First-principles data

compound; symmetry; case; method; result
ordered Cd0.6Zn0.4S; #44; (100) face, 5.9 Å thick; hybrid DFT (HSE06); surface energy 0.44 J/m2
Ti6SiC2N2; #12; -; DFT (PBEsol); atomic volume 11.6 A^3/atom